DFT results

Within RPBE, Cl2 on the bare rhodium (111) surface (coverage 1.01 per nm², reacted: split into 2 × Cl (on Rh), 1 Cl-Cl bond opened) is found to have a shortest bond from adsorbate Cl to surface Rh of 2.46 Å.